Formula & Symmetry & System & Theory & Remark & Result \\
\hline
AlIn$_2$P$_3$ & #44 & fixed In$_2$AlAs$_3$ cell & AM05 & - & CBM effective mass 0.06 m_0 \\
Ga$_2$PdRh$_2$MnTi$_2$ & #115 & - & HSE12+SOC & - & N(E) within ~0.2 eV of E$_F$ 0.185 states/eV per atom \\
Pd5In2 & Cccm & - & r2SCAN+rVV10 & - & E$_f$ -0.5 eV/atom \\
NiCo$_2$Fe & #123 & - & MACE-MPA-0 (machine-learned potential) & - & V/N 11 Å³ per atom \\
Zn$_3$Pt$_2$Sr & #63 & - & OFR2 & - & N(E) within ~0.4 eV of E$_F$ 0.388 states/eV per atom \\
CuAg$_2$F$_4$ & #64 & biaxial ε$_∥$ = +1%, (001) plane & SevenNet-0 (machine-learned potential) & doubtful: it relaxed to a cell whose proportions differ from the given one's by over 8% & V/N 16 Å³ per atom \\
InYF$_6$ & #148 & - & DFT (r2SCAN) & - & arithmetic mean of the Voigt and Reuss shear moduli 15.14 GPa; aggregate Young's modulus Y (VRH) 26.59 GPa; elastic stiffness constant C$_{11}$ 25.58 GPa; elastic stiffness constant C$_{12}$ -17.28 GPa; elastic stiffness constant C$_{13}$ 9.25 GPa \\
FeMo$_3$ & #223 & - & DFT (r2SCAN) & doubtful & spin polarization ratio near the Fermi energy 4.33 % \\
ZnLiNaO$_2$ & #156 & uniaxial [0001] strain of -2.4% & hybrid DFT (HSE06) & - & V/N 11 Å³ per atom \\
SnY$_4$PTe$_2$ & #74 & C2/m ordering, 46% unlike pairs & DFT (r2SCAN) & - & N(E) within ~0.4 eV of E$_F$ 0.301 states/eV per atom; relative energy vs. the P2/m ordering with 46% heteroatomic pairs 0.646 meV per atom \\
CdMgS$_2$ & #123 & under an applied pressure of 3 GPa & SCAN & - & V/N 18 Å³ per atom \\
Pt$_4$IrNi$_3$ & #139 & - & MS0 & - & net magnetization 0.5 Bohr magnetons per atom \\
OsBaGeO$_6$ & #149 & - & DFT (LDA) & - & calculated energy band gap 0.0 eV \\
CaBaNH & #186 & uniaxial [0001] strain of -1.2% & DFT-PBEsol & - & orientationally averaged effective hole mass (harmonic average) 1.776 m_0; ΔE vs. the undeformed cell 0.710 meV per atom; uniaxial stress (tension positive) -0.906 GPa \\
CuY$_3$Se$_6$ & #2 & uniaxial [001] strain of +2% & hybrid DFT (HSE06) & doubtful & calculated smallest direct gap 0.502 eV \\
SnCdPb$_2$Te$_4$ & #66 & uniaxial [100] strain of -1.6% & DFT-PBEsol & - & N(E) within ~0.4 eV of E$_F$ 0.133 states/eV per atom; ΔE vs. the undeformed cell 1.326 meV per atom; uniaxial stress (tension positive) -0.808 GPa \\
RuKO$_3$ & #148 & - & DFT (r2SCAN) & - & E$_f$ -1.4 eV/atom \\
Lu$_2$S$_3$ & #62 & fixed Sb$_2$S$_3$ cell & CAM-B3LYP & - & calculated smallest direct gap 5.412 eV; median ħω of optical transitions 9.111 eV \\
Pt5Al & P4/mmm & - & DFT (r2SCAN) & - & E$_f$ -0.4 eV/atom \\
Ni$_4$Pd$_2$Fe$_3$Mn$_3$ & #10 & - & DFT-PBEsol & - & ⟨d⟩ from the Pd site to its 12 NNs 2.613 Å \\
CoCa$_8$ & #225 & uniaxial [110] strain of +0.75% & DFT (r2SCAN) & - & crystallographic density D$_x$ 1.816 g/cm³; ⟨d$_{NN}$⟩ 2.979 Å; minimum first-shell distance around Ca 2.702 Å; largest Ca–ligand distance in the first coordination shell 3.969 Å; average strain perpendicular to the loading direction -0.178 % \\
Y3TaCo8 & R3m & - & DFT-PBEsol & - & V/N 14 Å³ per atom \\
Pd$_6$Ta$_7$ & #166 & - & MACE-MPA-0 (machine-learned potential) & - & arithmetic mean of the Voigt and Reuss shear moduli 77.60 GPa; aggregate Young's modulus Y (VRH) 209.3 GPa; elastic stiffness constant C$_{11}$ 375.5 GPa; elastic stiffness constant C$_{12}$ 186.2 GPa; elastic stiffness constant C$_{13}$ 153.4 GPa; elastic stiffness constant C$_{33}$ 345.9 GPa \\
CrCo2Ge & P4/mmm & at 2 GPa & DFT-PBEsol & - & V/N 11 Å³ per atom \\
Na2MnF6 & P-31m & spins ferromagnetic & RPA@r2SCAN & - & E$_f$ -2.7 eV/atom \\
Tl$_2$K$_3$Br$_5$ & #139 & - & rSCAN & - & orientationally averaged effective hole mass (harmonic average) 0.590 m_0 \\
Ga$_6$RuBa & #123 & - & SevenNet-0 (machine-learned potential) & - & lowest zone-centre optic mode frequency (negative when imaginary) 46.65 cm-1 \\
InB$_5$P$_3$As$_3$ & #8 & under +4.5% shear between [100] and [010] & DFT (r2SCAN) & - & N(E) within ~0.4 eV of E$_F$ 0.112 states/eV per atom; ΔE vs. the undeformed cell 8.112 meV per atom; shear stress 3.936 GPa \\
FeScGe & #139 & ferromagnetically ordered & DFT (LDA) & doubtful: it includes the strain energy of another functional's geometry & E$_f$ -0.7 eV/atom \\
Sn$_4$AgAu$_2$ & #166 & - & PET-OMAD-S (machine-learned potential) & - & lowest zone-centre optic mode frequency (negative when imaginary) 30.78 cm-1 \\
PbTi$_3$ & #139 & - & PET-OMAD-S (machine-learned potential) & without LO-TO splitting & ω$_{max}$(Γ) 250 cm-1 \\
Mo$_2$NbO$_8$ & #164 & - & PBEsol+DMFT & - & largest paramagnetic-state d-shell local moment at long times 0.161 μ_B; highest instantaneous on-site magnetic moment of the d electrons 1.397 μ_B; mass enhancement factor 1.062 \\